First-principles data

OsAl (No. 221), vacancy-assisted Ir migration, on the Al sublattice, in a pair with one Al vacancy by r2SCAN meta-GGA (remark: not checked against measurements; in the lowest pair an atom of Os has filled the Al vacancy and left its own site empty) -> impurity–vacancy binding energy (positive if attractive) 1.10 eV
bare monoclinic HfO2(001), F atom (bonded to 2 Hf of the surface) of reacted SiF4 (split into F3Si (on Hf and O) and F (on Hf)), coverage 0.95 per nm² by PBEsol ΔSCF on r²SCAN+rVV10 geometries (remark: not checked against measurements; the surface is metastable, as it has a lower form; other products may be lower) -> F 1s XPS chemical shift referenced to the F atom bonded to Si in the free SiF₄ molecule -3.94 eV
amorphous Ga-Zn-O with Ga:Zn = 1:5, O atom (bonded to 1 Ga and 3 Zn; 3.86 Å from the defect) at an O vacancy holding one H (charge +1; as H on metal; the missing O was bonded to 1 Ga and 2 Zn; nearest metals Zn at 1.7 Å, Zn at 1.9 Å, Ga at 2.4 Å, Zn at 2.8 Å and Zn at 2.8 Å) by r2SCAN meta-GGA (remark: such values missed their lab check; a learned potential made the glass) -> ¹⁷O NMR quadrupolar coupling parameter C_Q -3.83 MHz, quadrupolar asymmetry 0.47
Zn₂SnO₄ (P₄₁₂₂) with 6.25% of the Zn sites occupied by Hf (1.5×10²¹ cm⁻³), uncharged dopants in a regular array, each next to 6 oxygen atoms, r2SCAN lattice as before doping, point symmetry 2 at the dopant, SOC ignored by HSE06 on r²SCAN geometries (remark: not checked against measurements; another form is close in energy, and other methods may prefer it) -> Fermi energy measured from the bottom of the conduction band in the dopant-free host with as many added electrons and a uniform neutralizing background 2.069 eV
(0001)-oriented β-Si₃N₄ with 6.0 NH₂ and 6.0 NH surface species per nm², band of the antisymmetric N-H stretch of hydrogen-bonded NH2 bonded to Hf and Si (one mode per cell) at the reacting site before the step N-H* + N-HfCl3* → (N)2HfCl2* + HCl (earlier: HfCl4 binds at N-H and loses Cl as HCl), 1.5 nm² per periodic cell by GGA-PBEsol (remark: such values missed their lab check in r2SCAN+rVV10) -> ν̃_harm 3321 cm-1
surface reaction HCOOH_ads → CHOH_ads + O_ads on Ir(111) with 2.9 × 10¹⁴ cm⁻² of preadsorbed CH₂CHCH₂, slab cell with a surface area of 1.03 nm² by harmonic transition-state theory on rev-vdW-DF2 (remark: this method missed its lab check on clean surfaces' barriers; any barrier to entering the layer is left out) -> log10(reaction probability per collision from the gas) at 300 °C, site blocking by the layer ignored -7.3
tantalum nitride (No. 225), freestanding 1.87-nm-thick (110)-oriented thin film, number of atomic layers N = 12 by PBEsol on rescaled r²SCAN geometries (remark: not checked against measurements) -> excess energy with respect to bulk at 0 K 0.144 eV per atom, surface excess energy based on nominal area at 0 K 2.04 J m-2
heavily doped GaAs (F-43m) with 1.56% substitution of Ga by Pb ([Pb] = 3.4×10²⁰ cm⁻³), neutral dopants on a regular lattice, r2SCAN cell of the dopant-free crystal, SOC off by TASK on r²SCAN geometries (remark: not checked against measurements; one dopant per cell can't show mixed charge states) -> ratio of free-carrier concentration in the host bands to dopant concentration 0.00
amorphous SiO₂ with 4.1 OH/nm², gain peak (mostly the antisymmetric C-H stretch of CH3 bonded to Si) in the infrared difference spectrum (after less before, reacting groups only, field normal to the surface, 20 cm-1 line width) of the step O-H* + SiMe3Cl → O-SiMe3* + HCl, 1.5 nm² per periodic cell by r²SCAN+rVV10 (remark: such values missed their lab check in r2SCAN+rVV10; one small patch, and a learned potential made the glass; the product may have lower forms) -> ν̃_harm 3098 cm-1
the reaction Ti(C2H5)CpCl2* → TiCpCl2* + C2H5* on Al-terminated Al3Ti(110) by harmonic transition-state theory on RPBE//rev-vdW-DF2 (remark: a bond is so stretched that an adsorbate may be little more than its pieces; no saddle was found on the path) -> log10(k_f/s⁻¹) at 200 °C 10.6, log10(k_f/s⁻¹) at 300 °C 11.3, log10(k_f/s⁻¹) at 400 °C 11.7
monoclinic As2Se3 (P21/c), Au on As's site, on the 4e site with 3 Se neighbours at a mean 2.43 Å by HSE06 hybrid DFT -> d_NN(Au–Se) at q = -2 2.43 Å, displacement of Au from the lattice site in charge state -2 1.32 Å
gas-phase reaction Nb(CH₃O)₃F₂ + CH₃OH → Nb(CH₃O)₄F + HF by collision-limit rate theory on r²SCAN-D4//ωB97X-D3(BJ) (remark: the same calculation in ωB97M-V missed its lab check on rates; no saddle was found, and the real rate may be far lower; a second search found a slower path, over a saddle) -> upper bound on log10 k_HPL at 100 °C (k in cm³/molecule/s) -14.4, upper bound on log10 k_HPL at 200 °C (k in cm³/molecule/s) -13.5, upper bound on log10 k_HPL at 300 °C (k in cm³/molecule/s) -12.9, upper bound on log10 k_HPL at 400 °C (k in cm³/molecule/s) -12.5
oxygen vacancy in amorphous In–Ga–Zn–O (In:Ga:Zn = 1:2:1), S8 (171-atom structural model) by HSE06 (relaxed in HSE06) + transition-state theory with r²SCAN prefactors (remark: a learned potential made the glass; not checked against measurements; corrected for the glass's own relaxation) -> log10 of the diffusion pre-exponential factor D_0 in cm²/s, charge state +2, 100 to 400 °C -1.4
polar o-Hf₀.₅Zr₀.₅O₂ with 12.5% of the cations replaced by Y and 3.12% of the O sites left vacant as compensation, (001)-oriented film at -2% epitaxial strain, biaxial, one Hf₁₄Zr₁₄Y₄O₆₂ special quasirandom structure, uniform switching through the Pbcm phase, oxygen ions passing through the cation planes by r2SCAN meta-GGA (remark: not checked against measurements) -> polarisation switching barrier 156.6 meV per formula unit, ΔE(reversed − initial), same dopant site occupancy 23.7 meV per formula unit, switched charge density along c divided by two (P_s) 72.0 μC/cm2
C-type lanthanum oxide, Si_O center by DD-RSH-CAM (remark: this charge state isn't settled) -> d_NN(Si–O) at q = +6 1.61 Å, displacement of Si from the lattice site in charge state +6 2.55 Å, d_NN(Si–O) at q = +5 1.62 Å, displacement of Si from the lattice site in charge state +5 2.60 Å, d_NN(Si–O) at q = +3 1.66 Å, displacement of Si from the lattice site in charge state +3 2.63 Å
non-crystalline In–Ga–Zn oxide with [In]:[Ga]:[Zn] = 1:4:1, Ga atom (bonded to 5 O; 3.41 Å from the defect) at interstitial H (charge +1; as a hydroxyl; nearest metals Zn at 2.4 Å, Ga at 2.6 Å, In at 2.7 Å, Ga at 2.9 Å and Ga at 3.3 Å) by HSE06 on r²SCAN geometries (remark: such values missed their lab check; a learned potential made the glass) -> C_Q(⁷¹Ga) 14.0 MHz